MACE-MPA-0 (machine-learned potential) predicts that rhombohedral AlPt$_3$Zr$_2$ in #166 has a shear modulus (Hill average) of 79.24 GPa, a Young's modulus (Hill average) of 207.1 GPa, an elastic constant C11 of 331.0 GPa, an elastic constant C12 of 114.2 GPa, an elastic constant C13 of 112.9 GPa and an elastic constant C33 of 272.4 GPa.